InLaS3 in Pnma, No. 62, point defect F(S), 4c site at fractional coordinates (0.35, 0.25, 0.51), growth optimized for forming this defect; r2SCAN with HSE06 band edges; E_form (E_F at midgap) 0.06 eV
CuGaSTe in Cc, No. 9, point defect N(S), at the defect's most favorable μ limit; r2SCAN with HSE06 band edges; E_form (E_F at midgap) 1.67 eV